Computed values

## tetragonal ScLi(110) surface (#123), 12.5 Å thick
DFT (PBEsol) results
average distance from each atom to its closest neighbor: 2.938 Å
vertical distance between the film's topmost and bottommost nuclei: 10.45 Å
separation of the closest pair of atoms: 2.893 Å

## tetragonal PbMgO2 (#99), ultrathin sheet, 2 ML
PBE+D3(BJ) results
average distance from each atom to its closest neighbor: 2.098 Å
geometric thickness (center to center of the outermost atoms): 6.030 Å
mean interlayer distance: 4.454 Å

## hexagonal Hf2S(10-10) surface (#194), 8.8 Å thick
DFT (PBE) results
average distance from each atom to its closest neighbor: 2.575 Å
vertical distance between the film's topmost and bottommost nuclei: 7.561 Å
separation of the closest pair of atoms: 2.526 Å

## B2 GaCo(110) surface (#221), 6.1 Å thick
DFT (PBE) results
average distance from each atom to its closest neighbor: 2.466 Å
vertical distance between the film's topmost and bottommost nuclei: 4.395 Å
separation of the closest pair of atoms: 2.420 Å

## antifluorite Be2B (Fm-3m), (111) surface, 7.9 Å film
DFT (PBE) results
average distance from each atom to its closest neighbor: 1.931 Å
vertical distance between the film's topmost and bottommost nuclei: 6.020 Å
separation of the closest pair of atoms: 1.915 Å

## rhombohedral GaInO3(0001) surface (#148), 9.4 Å thick
DFT (PBEsol) results
average distance from each atom to its closest neighbor: 1.985 Å
vertical distance between the film's topmost and bottommost nuclei: 7.191 Å
separation of the closest pair of atoms: 1.908 Å

## orthorhombic Hf2MgO5(001) surface (#63), 10.4 Å thick
r2SCAN meta-GGA results
average distance from each atom to its closest neighbor: 1.954 Å
vertical distance between the film's topmost and bottommost nuclei: 9.300 Å
separation of the closest pair of atoms: 1.831 Å

## orthorhombic Si2N2O(110) surface (#36), 4.7 Å thick
DFT (PBE) results
average distance from each atom to its closest neighbor: 1.642 Å
vertical distance between the film's topmost and bottommost nuclei: 3.116 Å
separation of the closest pair of atoms: 1.613 Å

## orthorhombic Al4TaTi(010) surface (#38), 3.9 Å thick
DFT (PBE) results
average distance from each atom to its closest neighbor: 2.752 Å
vertical distance between the film's topmost and bottommost nuclei: 2.114 Å
separation of the closest pair of atoms: 2.655 Å

## InBiSb4Se6Te3, sheet
r2SCAN meta-GGA results
average distance from each atom to its closest neighbor: 2.818 Å
geometric thickness (center to center of the outermost atoms): 7.213 Å
a: 4.138 Å
length of lattice vector b: 21.52 Å
average distance between Bi and its 6 nearest neighbours: 3.050 Å
average distance between In and its 6 nearest neighbours: 2.922 Å

## InGaSe2 (Cm), sheet, 3 layers
PBE+D3(BJ) results
average distance from each atom to its closest neighbor: 2.531 Å
geometric thickness (center to center of the outermost atoms): 21.61 Å
mean interlayer distance: 8.153 Å

## trigonal ordered GaTe0.5Se0.5 (#164), ultrathin sheet, 4 ML
PBE+D3(BJ) results
average distance from each atom to its closest neighbor: 2.512 Å
geometric thickness (center to center of the outermost atoms): 29.17 Å
mean interlayer distance: 8.048 Å